At the r²SCAN+rVV10 with HSE06 band edges level, the Te self-interstitial in chalcopyrite copper gallium ditelluride shows a unpaired electrons (charge +1) of 1, a unpaired electrons (charge 0) of 0.00 and a unpaired electrons (charge -1) of 1. According to r²SCAN with HSE06 band edges, vanadium on the Cu site in copper(I) tetrathiophosphate (Cu₃PS₄) (Pmn2₁, orthorhombic) (on the 2a site, fractional coordinates 0, 0.15, 0) has a unpaired electrons (charge +2) of 2, a unpaired electrons (charge +1) of 3, a unpaired electrons (charge 0) of 2, a unpaired electrons (charge -1) of 3 and a unpaired electrons (charge -2) of 2.